HSE06 run on zinc-blende Si₀.₅Ge₀.₅, Zn replacing Si (ZnSi), an ordered alloy, charge 0, spin 1, about C3v symmetry, nucleus: Ge with 4 Si at 2.40 to 2.41 Å, 3.91 Å from the atom with the most spin, mean of 6 alike (remark: probably depends on the cell's size; the isotropic part lacks core polarization) finished: smallest-magnitude principal value of the ⁷³Ge hyperfine tensor = -0.02 MHz, germanium-73 hyperfine tensor eigenvalue with the middle absolute value = -0.15 MHz, principal ⁷³Ge HFCC of greatest magnitude = -2.96 MHz